DFT results

Within HSE06 on r²SCAN geometries, a Zn atom (bonded to 5 O at 2.05 to 2.11 Å) in non-crystalline InGaZnO4 formed by cooling at 270 kelvin per picosecond (non-defective cell, melt-quench realization 7) (remark: such values missed their lab check; a learned potential made the glass) is found to have a ⁶⁷Zn quadrupolar coupling constant C_Q of 14.6 MHz.